DFT results

N-modified Cu(111) (9.1 N nm⁻² added to the bare surface), recoil ejection of N from the surface, outermost surface N, 3-fold coordinated to Cu, one run after a 5.748 eV kick straight out along the normal, lateral cell area 0.66 nm², 0 K by r²SCAN molecular dynamics → kinetic energy of the N along the normal (at 6.23 fs) 4.53 eV, kinetic energy of the N along the normal (at 13.92 fs) 2.51 eV, kinetic energy of the N along the normal (at 24.81 fs) 1.10 eV, kinetic energy of the N along the normal (at 37.88 fs) 0.52 eV, kinetic energy of the N along the normal (at 60.34 fs) 0.27 eV, kinetic energy of the N along the normal (at 88.41 fs) 0.21 eV